Computed values

We ran r2SCAN+U on CoWO₃F₂ (space group Cmcm, orthorhombic) and found that its field gradient Vzz (F) is -7.15 ×10²¹ V/m² and its field gradient's asymmetry (F) is 0.59. When the 193Ir Mössbauer resonance in Y₃IrSe₂ (space group Fddd, orthorhombic) is calculated with DFT (r2SCAN), the isomer shift against Ir metal (Ir) is 3.33 mm/s.